amorphous In-Ga-Zn oxide (In:Ga:Zn = 4:2:3), H atom (of a hydroxyl; nearest O at 0.989 and 1.73 Å; its O has Zn at 2.10 Å (which has 4 O), In at 2.16 Å (6 O), In at 2.25 Å (6 O)) at interstitial H (charge +1; as a hydroxyl; nearest metals Zn at 2.4 Å, Zn at 2.5 Å, Ga at 2.6 Å, In at 2.7 Å and In at 2.8 Å)
functional: DFT (r2SCAN)
remark: such values missed their lab check, which had only other elements; a learned potential made the glass
²H NMR quadrupolar coupling parameter C_Q: 0.215 MHz
η (EFG): 0.03